First-principles data

crystal; symmetry; case; functional; result; lab value
CaZrO3; R-3; -; r2SCAN meta-GGA; "shear modulus 63 GPa; Young's modulus 164 GPa"; CaZrO3 (Pnma): Young's modulus = 180 GPa (ceramic)
calcium tantalum oxide (Ca4Ta2O9); P-3c1; -; derived from HSE06, and from the study of self-trapping (r2SCAN, with the carrier's self-interaction removed), with any spin-orbit correction; calculated band gap, with any spin-orbit shift, less the depth of the self-trapped hole's level 3.95 eV; -
thallium copper sulfide (Tl2Cu2S3); Pnma; -; HSE06 hybrid DFT; calculated band gap 0.85 eV; -
intermetallic MnAu2; I4/mmm; -; r2SCAN meta-GGA; bulk modulus 131 GPa; -
CaMnP2O7; P-1; -; r2SCAN+U; bulk modulus 70 GPa; -
nickel copper antimonide (Ni2CuSb); Fm-3m; (110) slab; r2SCAN meta-GGA; adsorption energy of H by r2SCAN -0.641 eV; -
rubidium copper tantalum sulfide (Rb2CuTaS4); Fddd; -; r2SCAN meta-GGA; electronic permittivity by r2SCAN 3.87; -
pyrite-type CdS2; Pa-3; (100) slab; r2SCAN+rVV10; ionization energy 5.23 eV; -
lead indium sulfide (PbIn2S4); Pnma; -; r2SCAN+rVV10; net moment 0.00 μB/atom; -
bismuth indium aluminum oxide (Bi17In6AlO36); P1; -; r2SCAN meta-GGA; electronic permittivity by r2SCAN 5.12; -
Cr11Si24As; F222; -; r2SCANh; energy of formation 0.05 eV/atom; -
hafnium germanide (HfGe); Pnma; interstitial chlorine atom (Cl_i); r2SCAN meta-GGA; "binding energy of one added Cl atom -3.49 eV; volume that one added Cl atom takes up 24.3 Å³; change of the cell's net moment with one Cl atom added 0.00 μB"; -
C15 CaPt2; Fd-3m; -; DFT (PBEsol); "shear modulus 68 GPa; Young's modulus 178 GPa"; -
V4C3H; R-3m; -; r2SCAN meta-GGA; net moment 0.00 μB/atom; -
gallium aluminum phosphide (Ga7AlP8); F-43m; substitutional nickel on the aluminum site (NiAl); r2SCAN, against HSE06's band edges; "defect's donor level, below the conduction-band bottom 2.19 eV; defect's acceptor level, above the valence-band top 0.75 eV; defect's deepest level, from the nearer band edge 0.75 eV"; -
SnSb2Te4; R-3m; -; r2SCAN+rVV10; surface energy of the lowest termination of the easiest face 0.16 J/m²; -
Ag2CdSiTe4; I-42m; -; r2SCAN meta-GGA; volume 31.6 Å³/atom; -
Pd2CdSi; Cmcm; -; r2SCAN meta-GGA; volume 15.8 Å³/atom; -
strontium tantalum oxide (Sr2Ta2O7); Cmcm; -; r2SCAN+rVV10; energy of formation -3.38 eV/atom; -
intermetallic La5Bi3; P63/mcm; -; r2SCAN+rVV10; volume 34.0 Å³/atom; -
Cs8Cd7FeIn8F48; Cm; -; r2SCAN meta-GGA; energy of formation -2.79 eV/atom; -
calcite-type VBO3; -; neutral vanadium-site vacancy (v_V); r2SCAN+U; change of the net moment by a vacancy -5 μB; -
Cd2SiO4; Pnma; -; r2SCAN+rVV10; "density 4.93 g/cm³; energy above competing phases 75 meV/atom; cohesive energy 4.74 eV/atom"; -
sodalite-type Ca4Al6O13; -; temperature: 300, carriers: electrons, doping: 19; r2SCAN's bands with HSE06's correction to the gap (without spin-orbit coupling); calculated band gap of the bands used 5.56 eV; -
titanium zinc nitride (Ti2ZnN); Cmcm; -; RPA on RPBE's orbitals, for r2SCAN's lowest face; surface energy by the RPA 1.82 J/m²; -
intermetallic Sr5Hg3; I4/mcm; -; r2SCAN meta-GGA; "largest atomic moment 0.23 μB; magnetisation 0.00 T; size of the spin polarisation at Fermi level 0.00 %; lead of parallel spins over the best other order -13 meV per magnetic atom"; -
actinium platinum telluride (Ac4Pt3Te); Amm2; -; r2SCAN meta-GGA; volume 30.4 Å³/atom; -
LaBN2; P-1; -; r2SCAN meta-GGA; energy of formation -1.56 eV/atom; -
silver mercury gallium selenide (AgHg2GaSe4); I-42m; -; r2SCAN+rVV10; energy of the cheapest swap of two unlike atoms 0.17 eV; -
intermetallic Pb5Bi4; C2/m; (20-1) slab; r2SCAN+rVV10; work function 4.05 eV; -
Ag2CdSnSe2S2; C2; -; r2SCAN+rVV10; "density 5.40 g/cm³; energy above competing phases 20 meV/atom; cohesive energy 3.24 eV/atom"; -
TiV; P21/m; -; r2SCAN meta-GGA; volume 15.9 Å³/atom; -